{"formula": "triclinic BeZnCuAg3Si2Se7S", "sg": "P1", "xc": "HSE06 with spin-orbit coupling, on the junction's k-mesh", "calculated bandgap of the junction crystal including SOC [eV]": 2.22}